orthorhombic palladium disulfide in No. 61, -0.8% (001) biaxial strain
functional: PBE+D3(BJ)
longest center-to-vertex distance in the Pd coordination polyhedron: 2.335 Å
lattice strain perpendicular to the (001) planes: 1.532 %

MnP-type PdSi in Pnma, +3% biaxial strain in the (010) plane
functional: PBEsol
longest center-to-vertex distance in the Pd coordination polyhedron: 2.948 Å
lattice strain perpendicular to the (010) planes: -5.065 %

monoclinic PdPt3SiGe3 in No. 6, -1.6% (010) biaxial strain
functional: PBEsol
longest center-to-vertex distance in the Pd coordination polyhedron: 2.982 Å
lattice strain perpendicular to the (010) planes: 2.035 %

monoclinic PdAu4 in No. 12, -1.5% (010) biaxial strain
functional: PBEsol
longest center-to-vertex distance in the Pd coordination polyhedron: 2.974 Å
lattice strain perpendicular to the (010) planes: 2.347 %

monoclinic PtPd2NiSi4 in No. 6, -1% strain applied along the [100] axis
functional: PBEsol
longest center-to-vertex distance in the Pd coordination polyhedron: 2.847 Å
average lateral strain: 0.310 %

orthorhombic PdAuSn8 in No. 21, -0.8% strain applied along the [010] axis
functional: PBEsol
longest center-to-vertex distance in the Pd coordination polyhedron: 2.789 Å
average lateral strain: 0.286 %

monoclinic palladium diantimonide in No. 15, -1.2% (001) biaxial strain
functional: PBEsol
longest center-to-vertex distance in the Pd coordination polyhedron: 2.586 Å
lattice strain perpendicular to the (001) planes: 1.364 %